Simulation summary

formula  system  functional  remark  ¹⁷O quadrupolar coupling constant C_Q [MHz]  ηQ
low-density a-InGaZnO4 model with ρ = 4.75 g·cm⁻³  O atom (neighbours Ga at 1.80 Å (which has 3 O), Ga at 1.86 Å (4 O), Zn at 2.01 Å (4 O); 2.18 Å from the defect) at an O vacancy (charge +2; the missing O was bonded to 1 In, 1 Ga and 1 Zn; nearest metals Zn at 1.9 Å, In at 2.2 Å, Ga at 2.5 Å, Ga at 3.2 Å and Ga at 3.3 Å)  r²SCAN  such values missed their lab check; a learned potential made the glass  4.60  0.47